Q: What does LDA + Landauer transport give for Mn substituting for Al at the (211) twin boundary in θ-CuAl2 (solute concentration per unit boundary area: 1.36 nm⁻²) (remark: the same calculation in r2SCAN missed its lab check on pure metals' clean boundaries; may include another fault beside the boundary; what a magnetic solute adds depends strongly on the functional; may not be converged)?
A: The specific resistance for spin-up electrons is 2.00 fΩ m² and the specific resistance for spin-down electrons is 1.91 fΩ m².

Task: estimate the r2SCAN + Landauer transport result for cobalt on the Ru sublattice at the Σ3 (112)[1-10] symmetric tilt grain boundary in RuAl with the CsCl structure (solute concentration per unit boundary area: 1.15 nm⁻²) (remark: this method missed its lab check on pure metals' clean boundaries; the functionals differ widely on the added resistance; what a magnetic solute adds depends strongly on the functional; the functionals differ on the solute's moment; may not be converged).
Answer: specific resistance for spin-up electrons 1.59 fΩ m² and specific resistance for spin-down electrons 1.64 fΩ m²

Q: What does LDA + Landauer transport give for Co replacing Si at the (011) twin boundary of C54-type TiSi2 (3.53 solute atoms per nm², with a the shortest axis and c the longest) (remark: the same calculation in r2SCAN missed its lab check on pure metals' clean boundaries; what a magnetic solute adds depends strongly on the functional; the functionals differ on the solute's moment; may not be converged; its magnetic state is unsure)?
A: The specific resistance for spin-up electrons is 3.88 fΩ m² and the specific resistance for spin-down electrons is 3.88 fΩ m².

Q: What does LDA + Landauer transport give for Ni at the Σ5 (310)[001] symmetric tilt grain boundary in fcc Rh (taking the place of rhodium atoms, 1.09 solute atoms per square nanometre) (remark: the same calculation in r2SCAN missed its lab check on pure metals' clean boundaries; what a magnetic solute adds depends strongly on the functional; the functionals differ on the solute's moment; may not be converged; its magnetic state is unsure)?
A: The specific resistance for spin-up electrons is 1.07 fΩ m² and the specific resistance for spin-down electrons is 1.07 fΩ m².

Q: What does r2SCAN + Landauer transport give for the Σ9 (114)[1-10] symmetric tilt grain boundary in rock-salt ZrN (remark: this method missed its lab check on pure metals' clean boundaries; may not be converged)?
A: The specific resistance for spin-up electrons is 5.98 fΩ m² and the specific resistance for spin-down electrons is 6.57 fΩ m².

Q: What does PBEsol + Landauer transport give for the Co-decorated Σ9 (114)[1-10] symmetric tilt grain boundary in bcc W (taking the place of tungsten atoms, 4.69 solute atoms per square nanometre) (remark: the same calculation in r2SCAN missed its lab check on pure metals' clean boundaries; what a magnetic solute adds depends strongly on the functional; the functionals differ on the solute's moment; may not be converged; its magnetic state is unsure)?
A: The specific resistance for spin-up electrons is 3.23 fΩ m² and the specific resistance for spin-down electrons is 3.23 fΩ m².

Q: What does PBEsol + Landauer transport give for Co at the symmetric (10-13)[1-210] tilt GB in Ru (hcp) (taking the place of ruthenium atoms, 1.5 solute atoms per square nanometre) (remark: the same calculation in r2SCAN missed its lab check on pure metals' clean boundaries; the functionals differ widely on the added resistance; what a magnetic solute adds depends strongly on the functional; the functionals differ on the solute's moment; may not be converged; its magnetic state is unsure)?
A: The specific resistance for spin-up electrons is 0.663 fΩ m² and the specific resistance for spin-down electrons is 0.641 fΩ m².

Task: estimate the r2SCAN + Landauer transport result for the fcc Cu(001) / 15.6 O atoms per nm² / fcc Cu(001) junction (listed from the bottom up, close-packed rows parallel) (remark: this method missed its lab check on sharp joins of pure metals; an idealized interface; it has moments that may be an artifact; a lower structure may exist).
Answer: specific resistance for spin-up electrons 6.75 fΩ m² and specific resistance for spin-down electrons 9.02 fΩ m²

Q: What does PBEsol + Landauer transport give for the Σ29 (520)[001] symmetric tilt grain boundary in fluorite CoSi2 (remark: the same calculation in r2SCAN missed its lab check on pure metals' clean boundaries; its magnetic state is unsure)?
A: The specific resistance for spin-up electrons is 4.08 fΩ m² and the specific resistance for spin-down electrons is 4.08 fΩ m².

Task: estimate the r2SCAN + Landauer transport result for the (21-33) twin boundary in hcp Ti (remark: this method missed its lab check; a lower structure may exist; may depend on the cell's size).
Answer: specific resistance for spin-up electrons 5.32 fΩ m² and specific resistance for spin-down electrons 5.03 fΩ m²

Q: What does r2SCAN + Landauer transport give for the bcc Mo(110) metal-to-metal contact with an interfacial layer of melt-quenched MoO2, ca. 10 Å thick (min. energy over 3 small samples, stack read from bottom to top, orientation relationship: close-packed rows parallel) (remark: this method missed its lab check on sharp joins of pure metals; a learned potential made the glass; the film has reacted with the leads)?
A: The specific resistance for spin-up electrons is 22.5 fΩ m² and the specific resistance for spin-down electrons is 46.9 fΩ m².

Q: What does LDA + Landauer transport give for manganese on the Ni sublattice at the Σ3 (111)[1-10] symmetric tilt grain boundary in NiAl with the CsCl structure (solute concentration per unit boundary area: 3.52 nm⁻²) (remark: the same calculation in r2SCAN missed its lab check on pure metals' clean boundaries; what a magnetic solute adds depends strongly on the functional; may not be converged)?
A: The specific resistance for spin-up electrons is 1.62 fΩ m² and the specific resistance for spin-down electrons is 3.12 fΩ m².